First-principles data

At the rev-vdW-DF2 level, Ta(HN(CH3)2)(N(CH3)2)(NH) adsorbed on N-terminated ε-TaN(10-11) shows a minimum adsorbate–surface Ta–N distance of 2.12 Å, a shortest bond from adsorbate Ta to surface Ta of 2.74 Å, a minimum adsorbate–surface N–Ta distance of 2.15 Å, a longest intra-adsorbate Ta-N bond length of 2.24 Å and a longest intra-adsorbate C-N bond length of 1.49 Å.